formula & symmetry & method & calculated least direct gap [eV] & density [g/cm³] & energy above competing phases [meV/atom] \\
\hline
Hf7Ti3O20 & P-1 & HSE06 & 5.00 & 8.51 & 23 \\